According to r2SCAN on HSE06 geometries, Ti(i) in Si-I (charge +2, spin 1, about C3v symmetry, nucleus: Si with 4 Si at 2.35 to 2.36 Å, 5.95 Å from the atom with the most spin, mean of 3 alike) has a Voronoi atomic spin population ρ of 0.002 electrons.